Simulation summary

[r2SCAN] Ta₄ReN₃(1 1 1) surface [Amm2]: specific surface energy = 3.00 J m⁻²
[r²SCAN+rVV10] In2GaAlN4 [R3m]: magnetic moment per atom = 0.00 μB per atom
[r2SCAN] RhPb₂(1 0 0) surface [I4/mcm]: electron work function = 3.87 eV
[HSE06+D3] RuMo₁₇S₃₆ [Amm2]: computed E_g = 1.11 eV
[HSEsol] AgCd₂₆Se₂₆At [Cm]: magnetic moment per atom = 0.00 μB per atom
[r2SCAN] SrSc₂O₄ [Pnma]: magnetic moment per atom = 0.00 μB per atom
[r²SCAN+rVV10] LiMgZn12AlGeF32 [P1], (10-1) surface: specific surface energy = 0.61 J m⁻²
[r²SCAN+rVV10] ordered Sr₀.₂₅Ca₀.₇₅Se [Cmmm]: crystal density = 4.03 g/cc, E_compound − E_competing phases = 12 meV/atom, cohesive energy (E_coh) = 4.76 eV atom⁻¹